DFT results

Compound & Symmetry & Theory & Softest optical mode frequency at q = 0 (negative if unstable) [cm^-1] \\
\hline
Li3LaBi2 & P-3m1, No. 164 & SevenNet-l3i5 (machine-learned potential) & 53.24 \\
InGa2Ge & Pmmm, No. 47 & DFT (PBEsol) & 14.33 \\